Simulation summary

the second transition state in the aqueous cleavage of the Al-Sb bond of Al(OH)2(H2O)-SbH2 (a cluster model of AlSb) by HF, 3 further explicit waters, etchant at 1 mol/L, a path on which the metal first binds the new group; at this point: Al-Sb breaks
functional: B3LYP-D4/C-PCM
Al-Sb distance (bond to the leaving group): 3.524 Å
magnitude of the imaginary frequency: 107 cm-1